Calculated properties

c-boron nitride, Cd-on-B substitution (CdB), 1 in every 27 substituted / optPBE-vdW / total magnetization of the cell: 0.990 Bohr magnetons / largest atomic spin magnetic moment: 0.118 Bohr magnetons
Mg3Y3Au2Cu intermetallic (P31m, #157), neutral Au-site vacancy (VAu), 27-atom host supercell, chemical potentials taken from the elemental phases / HSE (remark: doubtful: it includes the strain energy of another functional's geometry) / E_f: 2.46 eV
Ti2NbWCu2 intermetallic (P4mm, #99) / r²SCAN / calculated VBM–CBM gap: 0.00 eV
barium gallium telluride Ba2GaTe4 (P21/m, #11), neutral interstitial H atom (H_i), 28-atom simulation cell / r²SCAN / largest displacement of a host atom: 0.339 Å
Pd3Cu13 (Amm2), neutral Pd-on-Cu antisite (site 6 of 7), 32-atom cell, Pd-rich / vdW-DF3-opt2 (remark: doubtful: it includes the strain energy of another functional's geometry) / E_f: -0.07 eV
Ru3GaAl2 intermetallic (Cmmm, #65), (010) slab, slab thickness = 6.3 Å / GGA-PBEsol / surface formation energy: 2.55 J/m^2
B4AsP3 (P-43m, #215) / GGA-PBEsol / formation enthalpy: -0.32 eV/atom
indium aluminum sulfide InAlS2 (C2, #5) / HSE (remark: doubtful: it includes the strain energy of another functional's geometry) / formation enthalpy: -0.85 eV/atom
GeCu2O4 (C2/c, #15), Nb-on-Ge substitution (NbGe), 1 in every 4 substituted / r²SCAN / calculated largest Eg near the Fermi energy: 0.919 eV / calculated energy gap between occupied and unoccupied states: 0.000 eV
tantalum niobium vanadium nitride Ta2Nb2VN5 (P-6m2, #187), neutral Nb-site vacancy (v_Nb), 40-atom simulation cell / GGA-PBEsol / DOS near EF (about ±0.4 eV): 0.244 states/eV per atom
Sc2Te (I4/mmm), W substituting for Sc (5-fold site), 1 in 20 / r²SCAN / DOS near EF (about ±0.4 eV): 0.872 states/eV per atom
Fe2CoPt3 intermetallic (P4/mmm, #123), Ni-on-Fe substitution (NiFe) (site 2 of 2), with 12.5% nickel / LDA / DOS near EF (about ±0.4 eV): 1.113 states/eV per atom / near-EF spin polarization: -40.55 % / total magnetization of the cell: 32.09 Bohr magnetons / largest atomic spin magnetic moment: 2.988 Bohr magnetons
Pt12AgZn3 intermetallic (P4/mmm, #123), neutral Pt-site vacancy (VPt) (site 3 of 5), 32-atom simulation cell / r²SCAN / DOS near EF (about ±0.4 eV): 0.732 states/eV per atom
tin silicide SnSi15 (P3m1, #156), neutral Si self-interstitial (Si_i), 64-atom simulation cell / GGA-PBEsol (remark: doubtful: a label or description may not fit the structure that was computed) / DOS near EF (about ±0.4 eV): 0.102 states/eV per atom
magnesium molybdate (P4/nbm, #125) / GGA-PBEsol / CBM effective mass: 1.26 m_e
Ta4W, (100) film, about 7 Å thick ({210} on the underlying cubic axes), with V for the outermost Ta / HISS / DOS near EF (about ±0.2 eV): 0.764 states/eV per atom
yttrium indium tin selenide YIn2SnSe4 (P2/m, #10), neutral antisite Se on the Sn sublattice (SeSn), 32-atom host supercell, chemical potentials taken from the elemental phases / optPBE-vdW (remark: doubtful: it includes the strain energy of another functional's geometry) / E_f: 1.32 eV
Mg2PtAl intermetallic (P63/mmc, #194), (0001) slab, slab thickness = 12.9 Å / GGA-PBEsol / DOS near EF (about ±0.2 eV): 0.313 states/eV per atom
TiCu3Al2 intermetallic (P63/mmc, #194), In-on-Al substitution (InAl), 1 in every 12 substituted / HSE (remark: doubtful: it includes the strain energy of another functional's geometry) / substitution energy: 0.74 eV
SrIr2SnSb (P4/nmm) / MACE-MPA-0 (machine-learned potential) / formation enthalpy: -0.50 eV/atom
Li3SbS4 (I-42m), P substituting for Sb, 1 in 8 / GGA-PBEsol / substitution energy: -0.72 eV
In2Al4P5As (P3m1, #156) / LDA / formation enthalpy: -0.43 eV/atom
yttrium gold copper silicide YAuCuSi2 (I-4m2, #119), (100) slab, slab thickness = 10.1 Å / r²SCAN / average nearest-neighbor distance: 2.510 Å / height difference between the highest and lowest nuclei in the film: 8.580 Å / shortest interatomic contact: 2.300 Å
mitrofanovite Pt3Te4(11-20) surface, slab thickness = 8.0 Å / GGA-PBEsol / work function Φ: 4.81 eV